Computed values

crystal, symmetry, theory, average volume per atom [Å³ per atom]
cubic LiScNiSi, No. 216, DFT (r2SCAN), 13.1